When the ligand transfer O* + Htfac → O-H* + tfac* (tfac = trifluoroacetylacetonate), which hands tfac to a top Hf atom (originally bonded to 5 O) on a-HfO<sub>2</sub> surface, no adsorbates (1.19 nm² slab cell) is calculated with r2SCAN+rVV10 (remark: one patch of a glass that a learned potential made), the length of the newly formed O-Hf bond in the product is 2.15 angstrom and the length of the newly formed H-O bond in the product is 0.96 angstrom.